DFT results

Sc5SbTe5 [C2/m]
functional: derived from our DFT code (r2SCAN) and from the RPA on formation and cohesion (on r2SCAN's orbitals)
shift in formation energy E_f on going from DFT to RPA: 0.057 eV atom⁻¹

rock-salt SrTe [Fm-3m]
functional: derived from our DFT code (r2SCAN) and from the RPA on formation and cohesion (on r2SCAN's orbitals)
shift in formation energy E_f on going from DFT to RPA: 0.021 eV atom⁻¹

TlFe(BO3)2 [R-3]
functional: derived from our DFT code (r2SCAN) and from the RPA on formation and cohesion (on r2SCAN's orbitals)
shift in formation energy E_f on going from DFT to RPA: -0.016 eV atom⁻¹

lithium magnesium platinum germanide LiMgPtGe [F4̄3m]
functional: derived from our DFT code (r2SCAN) and from the RPA on formation and cohesion (on r2SCAN's orbitals)
shift in formation energy E_f on going from DFT to RPA: 0.037 eV atom⁻¹

TiCoPt [Cmcm]
functional: derived from our DFT code (r2SCAN) and from the RPA on formation and cohesion (on r2SCAN's orbitals)
shift in formation energy E_f on going from DFT to RPA: 0.001 eV atom⁻¹

calcium silver germanide CaAg₂Ge₂ [I4/mmm]
functional: derived from our DFT code (r2SCAN) and from the RPA on formation and cohesion (on r2SCAN's orbitals)
shift in formation energy E_f on going from DFT to RPA: 0.082 eV atom⁻¹

strontium palladium phosphide Sr₄Pd₃P [Pmm2]
functional: derived from our DFT code (r2SCAN) and from the RPA on formation and cohesion (on r2SCAN's orbitals)
shift in formation energy E_f on going from DFT to RPA: 0.021 eV atom⁻¹

SrRuSi [P4/nmm]
functional: derived from VASP (r2SCAN) and from the RPA on formation and cohesion (on r2SCAN's orbitals)
shift in formation energy E_f on going from DFT to RPA: 0.12 eV atom⁻¹

Li2 O5 S2 Sc2 Sr3 [I4/mmm]
functional: derived from our DFT code (r2SCAN) and from the RPA on formation and cohesion (on r2SCAN's orbitals)
shift in formation energy E_f on going from DFT to RPA: -0.02 eV atom⁻¹